ωB97X-D3(BJ) gives gaseous CrCp(CO)(NO) (name: carbonyl(cyclopentadienyl)(nitrosyl)chromium) an unpaired spin population on the carbon monoxide ligand from Hirshfeld analysis of 0.15 and a nitrosyl ligand spin population (Hirshfeld) of -1.03.